HSE06 on r2SCAN geometries predicts that a Ga atom (bonded to 4 O; 3.63 Å from the defect) at interstitial H (charge -1; as H on metal; nearest metals Ga at 1.5 Å, Ga at 2.5 Å, Zn at 2.8 Å, Ga at 3.3 Å and Ga at 3.4 Å) in amorphous InGaZnO4 of low density (5.53 g/cm³) (remark: such values missed their lab check; a learned potential made the glass; usually not the lowest form at this charge; includes a lasting rearrangement of the glass) has a ⁷¹Ga quadrupole coupling constant (C_Q) of 8.6 MHz.
HSE06 on r2SCAN geometries predicts that a Ga atom (with a share of the trapped electrons; neighbours O at 1.91, 1.93 and 1.95 Å; nearest metal Ga at 2.45 Å; 1.14 Å from the defect) at an O vacancy holding one H (charge -1; as H on metal; the missing O was bonded to 3 Ga; nearest metals Ga at 1.1 Å, Ga at 1.6 Å, Ga at 2.5 Å, Ga at 3.1 Å and Ga at 3.4 Å) in amorphous Ga2O3 (a-Ga2O3) (remark: such values missed their lab check; a learned potential made the glass; metals trap two of the electrons, and in HSE06 such forms are almost never as stable as charge +1) has a ⁷¹Ga quadrupole coupling constant (C_Q) of -16.4 MHz and a quadrupolar asymmetry parameter η_Q of 0.62.
HSE06 on r2SCAN geometries gives a Ga atom (bonded to 4 O; 3.70 Å from the defect) at interstitial H (charge -1; as H on metal; nearest metals Ga at 1.7 Å, In at 1.9 Å, In at 3.0 Å, Ga at 3.0 Å and In at 3.2 Å) in amorphous oxide with a metal composition of In:Ga:Zn = 2:1:2 (remark: such values missed their lab check; a learned potential made the glass; usually not the lowest form at this charge) a ⁷¹Ga quadrupole coupling constant (C_Q) of 21.5 MHz.
HSE06 on r2SCAN geometries gives a Ga atom (bonded to 4 O; 2.99 Å from the defect) at interstitial H (charge +1; as a hydroxyl; nearest metals Zn at 2.5 Å, In at 2.7 Å, Zn at 2.8 Å, Ga at 3.0 Å and Zn at 3.0 Å) in amorphous oxide with a metal composition of In:Ga:Zn = 1:3:2 (remark: such values missed their lab check; a learned potential made the glass) a ⁷¹Ga quadrupole coupling constant (C_Q) of 18.0 MHz.
r²SCAN gives a Ga atom (bonded to 4 O; 3.60 Å from the defect) at interstitial H (charge -1; as a hydroxyl; nearest metals Ga at 2.5 Å, Ga at 2.5 Å, Zn at 2.6 Å, Zn at 2.7 Å and Ga at 3.1 Å) in amorphous Ga-Zn oxide (Ga:Zn = 2:1) (remark: such values missed their lab check; a learned potential made the glass; metals trap two of the electrons, and in HSE06 such forms are almost never as stable as charge +1; includes a lasting rearrangement of the glass; the sign means little, as η is near 1) a ⁷¹Ga quadrupole coupling constant (C_Q) of -6.2 MHz and a quadrupolar asymmetry parameter η_Q of 0.91.